a-SiO₂ with a free-OH surface coverage of 1.4 groups/nm², etch step (*O)3Si(OH) + HCl(g) → (*O)2SiCl(OH) + *OH (HCl breaking the Si-O back bond), at the silicon atom originally bound to oxygen at 1.62, 1.63, 1.65 and 1.66 Å, with the 1.66 Å bond being cleaved, 1.45 nm² slab model by r2SCAN+rVV10 (remark: one patch of a glass that a learned potential made; one site of one small amorphous model; the surface is metastable, as it has a lower form; so low a frequency is only rough) => lower-bound value of the transition structure's imaginary frequency 180 cm^-1